First-principles data

Within PET-OMat-S (machine-learned potential), Ta$_{4}$Nb$_{3}$ (space group I4/mmm, tetragonal) is found to have an elastic tensor component C$_{44}$ of 12.27 GPa, an isotropic Poisson ratio (VRH) of 0.446, a polycrystalline longitudinal elastic wave velocity v$_{l}$ of 3.969 km/s, a S-wave velocity of the polycrystalline material of 1.236 km/s and a Θ$_{D}$ (elastic) of 159.1 K.